Computed values

* (101)-oriented alpha-cristobalite SiO₂ with 4.9 Q3 Si-OH surface sites per nm², band of the symmetric C-H stretch of CH2 bonded to two C (mixed with the C-H stretch of CH2 bonded to two C; the lower in wavenumber of 2 such; one mode per cell) at the reacting site after the step O-H* + Ir(EtCp)(cod) → O-Ir(cod)* + EtCpH (cod = 1,5-cyclooctadiene), 1.6 nm² supercell: DFT-PBEsol (remark: not checked against measurements; another conformer than in r2SCAN+rVV10; the product may have lower forms) IR band intensity per simulation cell (electric field along the surface normal) 15 km/mol